| crystal | theory | remark | n-type Schottky barrier height [eV] | p-type Schottky barrier height [eV] |
|---|---|---|---|---|
| film of PtSb(101̄0) on YInO₃(112̄0) | r²SCAN+rVV10 with HSE06 band edges | this method failed a lab check: a barrier's change between two metals on one substrate | 0.48 | 3.09 |